Calculated properties

ruthenium at the Σ17 (530)[001] symmetric tilt boundary of bcc Mo, segregation site: most open Mo, boundary area per solute atom = 0.87 nm² | DFT (r2SCAN) (remark: this method missed its lab check) | segregation energy from a substitutional site in bulk Mo (negative if bound) -0.44 eV